We ran r²SCAN on a neutral carbon vacancy (V$_{\mathrm{C}}$) (next to 3 Hf and 3 Mo) in rhombohedral Hf$_{4}$MoC$_{3}$N$_{2}$ (R$\bar{3}$m, No. 166) (30-atom host supercell) and found that its DOS near E$_{F}$ (about ±0.4 eV) is 0.247 states/eV per atom.

When a neutral O vacancy (site 2 of 4) in NaCu2H2Se2O10 (C2/m) (34-atom cell) is calculated with r²SCAN, the calculated largest eigenvalue gap in the neighborhood of the Fermi level is 1.640 eV and the calculated highest occupied to lowest unoccupied eigenvalue gap is 0.000 eV.

We ran OFR2 on Nb3V3Fe2 (Fmmm) and found that its DOS near E$_{F}$ (about ±0.4 eV) is 0.810 states/eV per atom.

We ran HSEsol on monoclinic Cs$_{2}$Na$_{2}$Tl$_{2}$BiSb (Pm, No. 6) (remark: doubtful: it includes the strain energy of another functional's geometry) and found that its energy of mixing ΔE$_{mix}$ (reference states: CsNaTlBi and CsNaTlSb, both in space group R3m) is 0.709 meV per atom.

We ran HSE06 on trigonal ordered Mg$_{0.375}$Zn$_{0.625}$S$_{0.875}$Se$_{0.125}$ (P3m1, No. 156) and found that its calculated largest eigenvalue gap in the neighborhood of the Fermi level is 2.925 eV and its calculated highest occupied to lowest unoccupied eigenvalue gap is 2.925 eV.

When Ni3Sn-type Ni$_{3}$In is calculated with SOGGA, the DOS near E$_{F}$ (about ±0.4 eV) is 1.182 states/eV per atom, the spin polarization near the Fermi level is -18.67 % and the max. atomic spin moment m$_{s}$ is 0.170 μ_B.

When a neutral platinum vacancy (V$_{\mathrm{Pt}}$) in orthorhombic CrPt$_{2}$ (Fmmm, No. 69) (Cr-rich limit, 36-atom supercell) is calculated with r2SCAN+rVV10 (remark: doubtful: it includes the strain energy of another functional's geometry), the energy of formation is 1.82 eV.

When a (11$\bar{2}$0)-oriented rhombohedral K$_{4}$CdBi$_{2}$ surface (R$\bar{3}$m, No. 166) (film 6.1 angstroms in thickness) is calculated with PBEsol, the calculated direct band gap is 0.625 eV.

We ran PBEsol on a neutral nitrogen vacancy (V$_{\mathrm{N}}$) (next to 1 Mo and 3 Nb) in trigonal Nb$_{2}$MoAl$_{3}$N$_{6}$ (P3m1, No. 156) (48-atom host supercell) (remark: doubtful: the cells may differ in a second way, such as a distortion that only some of them made, so their differences needn't come from the stated change) and found that its DOS near E$_{F}$ (about ±0.4 eV) is 0.365 states/eV per atom.

When gallium incorporated on the ruthenium sublattice (Ga$_{\mathrm{Ru}}$) in cubic NbRu$_{2}$Al (Fm$\bar{3}$m, No. 225) (substituted fraction x = 1/16) is calculated with PET-OMat-S (machine-learned potential), the ΔE$_{sub}$ is 1.76 eV.

When ZnCuO2 (P4/mmm) is calculated with PBEsol, the atomic volume is 9.4 Å^3/atom.

We ran HSE06 on a (10$\bar{1}$0)-oriented trigonal Y$_{3}$PTe$_{2}$ surface (P$\bar{3}$m1, No. 164) (film 10.7 angstroms in thickness) (remark: doubtful: it includes the strain energy of another functional's geometry) and found that its surface formation energy is 1.05 J m⁻².

When GaAl3As4 (R3m) is calculated with r²SCAN, the a-axis lattice constant is 4.013 Å and the unit-cell parameter c is 78.63 Å.

We ran PBEsol+DMFT on aluminum incorporated on the iron sublattice (Al$_{\mathrm{Fe}}$) in hexagonal Ni$_{3}$Fe (P6$_{3}$/mmc, No. 194) (substituted fraction x = 1/6) and found that its highest long-lived on-site d-electron moment in the paramagnetic (PM) phase is 2.465 μ_B and its largest instantaneous d-electron local moment is 2.716 μ_B.

We ran TASK on LiOsF6 (R-3) and found that its max. atomic spin moment m$_{s}$ is 2.454 μ_B.

We ran PET-OMat-S (machine-learned potential) on trigonal Co$_{5}$Pt$_{3}$Ni$_{6}$ (P3m1, No. 156) and found that its compression modulus is 205 GPa.

When a neutral Sr-on-Rh antisite (site 3 of 3) in Sr2Rh4NiSb3 (P-4m2) (30-atom cell, from the pure elements) is calculated with r²SCAN, the energy of formation is 1.93 eV.

When tin incorporated on the zirconium sublattice (Sn$_{\mathrm{Zr}}$) (next to 3 S and 3 Se) in a sheet of Zr$_{2}$TiS$_{3}$Se$_{3}$ (substituted fraction x = 1/6) is calculated with r2SCAN+rVV10, the ΔE$_{sub}$ is 4.04 eV.

When Co substituting for Ir (site 3 of 3) in VCr4Ir5 (P4/mmm) (10% Co) is calculated with PBEsol, the DOS near E$_{F}$ (about ±0.4 eV) is 1.037 states/eV per atom.

When ZrPt7Ge2 (I4/mmm) is calculated with r2SCAN+D3(BJ), the DOS near E$_{F}$ (about ±0.2 eV) is 0.243 states/eV per atom.

When a neutral hydrogen vacancy (V$_{\mathrm{H}}$) (site 2 of 2) in tetragonal magnesium cobalt hydride (32-atom host supercell) is calculated with r²SCAN, the total magnetic moment per cell is 0.999 μ_B and the max. atomic spin moment m$_{s}$ is 0.506 μ_B.

When Mg4SnGeO8 (F-43m) is calculated with RPA@r2SCAN, the formation enthalpy is -2.60 eV per atom.

We ran HSEsol on a (11$\bar{2}$0)-oriented hexagonal Ba$_{4}$IrCuZn$_{2}$ surface (P$\bar{6}$m2, No. 187) (film 8.9 angstroms in thickness) and found that its DOS near E$_{F}$ (about ±0.2 eV) is 0.642 states/eV per atom.

We ran DSH on monoclinic YBiMo$_{2}$N$_{6}$ (C2/c, No. 15) and found that its median photon energy of the optical transitions is 5.734 eV.

When indium incorporated on the antimony sublattice (In$_{\mathrm{Sb}}$) (site 2 of 3) in triclinic GeSb$_{3}$Se$_{6}$ (P1, No. 1) (substituted fraction x = 1/9) is calculated with vdW-DF2 (remark: doubtful: it includes the strain energy of another functional's geometry), the ΔE$_{sub}$ is 0.00 eV.

When Ni substituting for Pd in Pd2TeSe6 (P-31m) (1 in 6) is calculated with r²SCAN, the DOS near E$_{F}$ (about ±0.4 eV) is 0.476 states/eV per atom.

We ran PET-OMat-S+D3(BJ) (machine-learned potential) on orthorhombic Cs$_{2}$AuP (Cmcm, No. 63) and found that its compression modulus is 18 GPa.

We ran r²SCAN on tetragonal CaPb$_{3}$Cu$_{4}$As$_{4}$F$_{4}$ (I4mm, No. 107) and found that its atomic volume is 17.8 Å^3/atom.

When oxygen incorporated on the carbon sublattice (O$_{\mathrm{C}}$) (site 2 of 3) in rhombohedral Ti$_{4}$W$_{4}$C$_{5}$ (R3m, No. 160) (substituted fraction x = 1/10) is calculated with r²SCAN, the a-axis lattice constant is 6.000 Å, the unit-cell parameter c is 14.83 Å, the average distance from the dopant site to its 6 nearest neighbors is 2.169 Å and the lattice volume change on a per-atom basis is -0.399 %.

We ran PBEsol on NaLiZnSe2 (No. 12) and found that its calculated E$_{g}$ is 1.72 eV.

We ran rev-vdW-DF2 on cadmium incorporated on the copper sublattice (Cd$_{\mathrm{Cu}}$) (next to 3 Al, 3 Co, 1 Cu and 4 Hf) in trigonal Hf$_{2}$CoCu$_{3}$Al$_{2}$ (P3m1, No. 156) (substituted fraction x = 1/12) and found that its DOS near E$_{F}$ (about ±0.4 eV) is 0.507 states/eV per atom.

When a (100)-oriented monoclinic Y$_{2}$Al$_{3}$Si$_{2}$ surface (C2/m, No. 12) (film 5.0 angstroms in thickness) is calculated with HISS, the calculated E$_{g}$ is 0.00 eV.